We ran DFT-LDA on Mg4ZnO5 in I4/m and found that its lowest optical phonon at the zone centre (negative if imaginary) is 206.0 cm⁻¹. We ran DFT (PBEsol) on the sodium lead iodide Na<sub>2</sub>PbI<sub>4</sub> in Cmmm, No. 65 (+2.4% biaxial strain in (001), no Poisson relaxation) and found that its lowest optical phonon at the zone centre (negative if imaginary) is 30.22 cm⁻¹, its mean electronic relative permittivity is 4.214 and its long-wavelength refractive index (mean over directions) is 2.053. When kesterite Ag<sub>2</sub>ZnSnTe<sub>4</sub> (+2.25% biaxial strain in (001), no Poisson relaxation) is calculated with r2SCAN meta-GGA, the lowest optical phonon at the zone centre (negative if imaginary) is 32.35 cm⁻¹. We ran r2SCAN meta-GGA on the silver mercury indium sulfide AgHg<sub>2</sub>InS<sub>4</sub> in I-42m, No. 121 and found that its lowest optical phonon at the zone centre (negative if imaginary) is 25.14 cm⁻¹. When RbRhTe2 in R3m is calculated with DFT (PBEsol), the lowest optical phonon at the zone centre (negative if imaginary) is 63.99 cm⁻¹. When BaAgSn<sub>3</sub> intermetallic in I4mm, No. 107 is calculated with vdW-DF, the lowest optical phonon at the zone centre (negative if imaginary) is 43.99 cm⁻¹. We ran HSE06+D3 on Au<sub>2</sub>SiTe<sub>3</sub> in Cmc2<sub>1</sub>, No. 36 and found that its lowest optical phonon at the zone centre (negative if imaginary) is 25.26 cm⁻¹. We ran rVV10+SOC on fluorite-type platinum dialuminide in Fm-3m, No. 225 (uniaxial [111] strain of +2.4%, laterally clamped) and found that its lowest optical phonon at the zone centre (negative if imaginary) is 209.2 cm⁻¹.